[PBEsol on r2SCAN geometries] HfC (Fm-3m), Li migration by the vacancy mechanism, on Hf's site, paired with a vacancy of Hf (remark: not checked against measurements): solute-vacancy binding energy (positive if they attract) = 3.08 eV
[r²SCAN] RuSi (Pm-3m), La migration by the vacancy mechanism, on Si's site, paired with a vacancy of Si (remark: not checked against measurements): solute-vacancy binding energy (positive if they attract) = 0.05 eV